Computed values

Within PET-OMat-S (machine-learned potential), Ta2TiVFe2 (space group C2/m, No. 12) is found to have a bulk modulus of 188 GPa. SrMg2F6 (space group P-31m, No. 162) was studied in DFT-PBEsol, where its bulk modulus equals 72 GPa. CaYPt4In2 (space group P-6m2, No. 187) was studied in DFT-PBEsol, where its bulk modulus equals 121 GPa. AsSeCl (space group P63mc) was studied in DFT (LDA), where its bulk modulus equals 34 GPa. Within DFT-r2SCAN, Ti12C3ON2 (space group Cmm2, No. 35) is found to have a bulk modulus of 202 GPa. Ag7Au2 (space group C2/m, No. 12) was studied in EAM (force field), where its bulk modulus equals 112 GPa. MnFeAl (space group P4/nmm, No. 129) was studied in DFT-PBEsol, where its bulk modulus equals 174 GPa. Ti2CoZn (space group P4/mmm, No. 123) was studied in DFT-PBEsol, where its bulk modulus equals 155 GPa. Ba2CaMg3 (space group P4/mmm) was studied in DFT-PBEsol, where its bulk modulus equals 20 GPa. Within DFT-PBEsol, CaCo2SiP (space group I4mm, No. 107) is found to have a bulk modulus of 131 GPa. Within PET-OMat-S (machine-learned potential), Ni2MoGe3 (space group Pmc2_1, No. 26) is found to have a bulk modulus of 151 GPa. Within PET-MAD-S 1.6 (machine-learned potential), Ir3Rh5Sn4 (space group Pm, No. 6) is found to have a bulk modulus of 187 GPa. NiAgZn4 (space group C2/m, No. 12) was studied in PET-OMat-S (machine-learned potential), where its bulk modulus equals 97 GPa. Within DFT-PBEsol, ordered HfAs0.5P0.5 (space group R3m, No. 160) is found to have a bulk modulus of 145 GPa. Within SevenNet-l3i5 (machine-learned potential), ordered Mg0.125Cd0.5Zn0.375S (space group Cm, No. 8) is found to have a bulk modulus of 58 GPa. NaTaOCl4 (space group C2/m, No. 12) was studied in optB88-vdW, where its bulk modulus equals 34 GPa. Fe12PdPt3 (space group Im-3m) was studied in EAM (force field), where its bulk modulus equals 151 GPa. ordered MgCo2As0.5P1.5 (space group Amm2, No. 38) was studied in DFT-PBEsol, where its bulk modulus equals 153 GPa. Within PET-MAD-S 1.6 (machine-learned potential), Hf4SiC2 (space group Cmcm, No. 63) is found to have a bulk modulus of 169 GPa. WTiSiGe3 (space group C2, No. 5) was studied in DFT-PBEsol, where its bulk modulus equals 161 GPa. Within rev-vdW-DF2, ZrCl2Br2 (space group P2/c, No. 13) is found to have a bulk modulus of 12 GPa. Within DFT-PBEsol, PdAu4Ag4 (space group I4/mmm, No. 139) is found to have a bulk modulus of 152 GPa. Within DFT-r2SCAN, MgGaAlSe2S2 (space group C2, No. 5) is found to have a bulk modulus of 42 GPa. VCrFeSi (space group F-43m, No. 216) was studied in DFT-r2SCAN (remark: doubtful), where its bulk modulus equals 239 GPa.